Simulation summary

wurtzite cadmium(II) oxide [P63mc] was studied in r2SCAN meta-GGA, where its heat of formation equals -1.18 eV per atom. As measured, CdO (NaCl structure, Fm-3m) has a formation enthalpy of -61 kcal/mol.

Within r2SCAN meta-GGA, IrAl3 [P63/mmc] is found to have a heat of formation of -0.74 eV per atom.

KCuSn2 [Cmcm] was studied in r2SCAN meta-GGA, where its heat of formation equals -0.17 eV per atom.

CaHfN2 [R-3m] was studied in r2SCAN+rVV10, where its heat of formation equals -1.89 eV per atom.

Within r2SCAN meta-GGA, NiAs2O4 [P42/mbc] is found to have a heat of formation of -1.27 eV per atom.

AcGe2 [I41/amd] was studied in r2SCAN meta-GGA, where its heat of formation equals -0.71 eV per atom.

Within r2SCAN meta-GGA, Pd5GaP [P4/mmm] is found to have a heat of formation of -0.58 eV per atom.

Within r2SCAN+rVV10, Rb2NiP2 [Cmcm] is found to have a heat of formation of -0.56 eV per atom.

Within r2SCAN+rVV10, Al5S8 [F-43m] is found to have a heat of formation of -1.14 eV per atom.

Within r2SCAN meta-GGA, MgRh3O6 [P2/m] is found to have a heat of formation of -1.26 eV per atom.

Within r2SCAN+rVV10, PX-phase PTO is found to have a heat of formation of -2.58 eV per atom. Measurements on PbTiO3 (macedonite, P4mm) find a formation enthalpy of -1198.7 kJ/mol (298.15 K).

Within r2SCAN+rVV10, In3SbSe6 [C2/m] is found to have a heat of formation of -0.55 eV per atom.

Within r2SCAN meta-GGA, YPtIn [P-62m] is found to have a heat of formation of -1.13 eV per atom.

Within r2SCAN meta-GGA, Ge3Te4 [Pnma] is found to have a heat of formation of 0.01 eV per atom.

MnTa2S4 [P-3m1] was studied in r2SCAN+rVV10, where its heat of formation equals -1.15 eV per atom.

Hf5ZrN5 [C2/m] was studied in r2SCAN meta-GGA, where its heat of formation equals -1.77 eV per atom.

copper aluminate [I41/amd] was studied in r2SCAN+U, where its heat of formation equals -2.62 eV per atom. In the lab, CuAl2O4 (Fd-3m) shows a formation enthalpy of -1823 kJ/mol (298 K).

TiWB2 [Amm2] was studied in r2SCAN meta-GGA, where its heat of formation equals -0.83 eV per atom.

Within r2SCAN+U, majindeite (Mg2Mo3O8) is found to have a heat of formation of -2.29 eV per atom.

Within r2SCAN meta-GGA, GaAlO3 [Pna21] is found to have a heat of formation of -2.67 eV per atom.

CaAgSi2 [Cmcm] was studied in r2SCAN meta-GGA, where its heat of formation equals -0.26 eV per atom.

HfTa2 [P63/mmc] was studied in r2SCAN meta-GGA, where its heat of formation equals 0.06 eV per atom.

HgBi2 [P-3m1] was studied in DFT (PBEsol), where its heat of formation equals 0.04 eV per atom.

Tl2BaO2 [R-3m] was studied in r2SCAN+rVV10, where its heat of formation equals -1.55 eV per atom.